Simulation summary

Calculations on a vacancy on the oxygen sublattice (V_O) in tetragonal As1 O1 Sb1 Sr4 (I4mm, no. 107) (defect formation energy minimized over growth conditions) with r2SCAN+rVV10 with HSE06 band edges (remark: further charges may be stable) yield a formation energy with the Fermi level at midgap of 0.02 eV.
With r2SCAN with HSE06 band edges, we obtain for a substitutional phosphorus impurity at the sulfur site (P_S) in orthorhombic iridium(III) sulfide (Pbcn, no. 60) (4c position, (x, y, z) = (0, 0.55, 0.25), growth chemical potentials minimizing the defect's E_form) a formation energy with the Fermi level at midgap of 0.98 eV.
With r2SCAN+rVV10 with HSE06 band edges, we obtain for an interstitial lithium atom (Liᵢ) in zinc-blende magnesium selenide (F-43m, no. 216) (defect formation energy minimized over growth conditions) a formation energy with the Fermi level at midgap of -0.49 eV.
With r2SCAN with HSE06 band edges, we obtain for sulfur on the arsenic site (S_As) in cubic sodium thioarsenite (P2₁3, no. 198) (defect formation energy minimized over growth conditions) a formation energy with the Fermi level at midgap of 0.86 eV.